| Compound | Case | Functional | Remark | C-N separation at the saddle point for the dissociating bond [Å] | Magnitude of the imaginary vibrational wavenumber at the saddle point, slab kept rigid [cm^-1] | net atomic Bader charges summed over the adsorbate in the transition state [e] | Zero-point energy correction to the forward activation energy [eV] |
|---|---|---|---|---|---|---|---|
| CH2NH(a) → CH2(a) + NH(a), TiN(100), N/Ti termination | - | rev-vdW-DF2 | the barrier may be too low, as DFT didn't follow the whole path | 3.27 | 10 | -1.36 | -0.19 |
| the reaction CH3N(C)CH2CN(CH)CH3* → CH3N(C)CH2C* + CH3NCH* on Ni(111) | - | rev-vdW-DF2 | - | 1.89 | 351 | -0.82 | -0.05 |
| the reaction CH2N* → CH2* + N* on Ru(0001) | - | rev-vdW-DF2 | - | 1.89 | 483 | -0.93 | -0.12 |
| surface reaction HCN_ads → CH_ads + N_ads on single-crystal Co(0001) | - | rev-vdW-DF2 | - | 1.89 | 500 | -1.10 | -0.05 |
| the reaction CN* → C* + N* on Ni/Si-terminated NiSi(111) | - | rev-vdW-DF2 | - | 2.06 | 325 | -3.24 | -0.04 |
| dissociation of adsorbed CH2NH into adsorbed CH2 and adsorbed NH on the Ru/Si-terminated (110) surface of CsCl-type RuSi | - | rev-vdW-DF2 | - | 2.19 | 383 | -1.19 | -0.12 |
| CH2NH2(a) → CH2(a) + NH2(a), NiAl(110), Al/Ni termination | - | rev-vdW-DF2 | - | 2.31 | 372 | -1.08 | -0.16 |
| the reaction CH3NH* → CH3* + NH* on Si-terminated IrSi(011) (axes b < a < c) | - | rev-vdW-DF2 | - | 2.13 | 572 | -0.83 | -0.13 |
| CN* ⟶ C* + N* on CoSi2(111) with Si termination | - | rev-vdW-DF2 | a much lower path may exist | 2.15 | 251 | -3.19 | -0.05 |
| CH2NH(a) → CH2(a) + NH(a), HfN(100), Hf/N termination | - | rev-vdW-DF2 | the program warned about an electronic state | 2.35 | 244 | -1.45 | -0.08 |
| cleavage of nitrogen from surface-bound CH3CH(CH3)NC(CH3)N, with CH3CH(CH3)NCCH3 and N both staying adsorbed, on θ-CuAl2(001) terminated by aluminum | - | rev-vdW-DF2 | - | 1.87 | 263 | -3.01 | -0.08 |
| CN* ⟶ C* + N* on TaSi2(10-12) with Si termination | - | rev-vdW-DF2 | - | 1.88 | 416 | -2.98 | -0.05 |
| CHNH2* → NH2* + CH* on Mo(321) | - | rev-vdW-DF2 | - | 1.93 | 461 | -0.94 | -0.10 |
| surface reaction CHNH2_ads → NH2_ads + CH_ads on Ir(111) with a F precoverage of 9.7 × 10¹⁴ atoms/cm² | surface cell area 1.03 nm² | rev-vdW-DF2 | - | 2.27 | 433 | -0.10 | -0.13 |
| loss of one N atom from adsorbed CH2N to the surface, forming CH2* and N*, on Al-terminated RuAl(100) | - | rev-vdW-DF2 | - | 2.26 | 367 | -2.66 | -0.11 |
| elementary step CH3C(CH2)(CH3)N* → CH3C(CH2)CH3* + N* over Mo/N-terminated β-Mo2N(001) | - | rev-vdW-DF2 | - | 2.22 | 359 | -1.23 | -0.07 |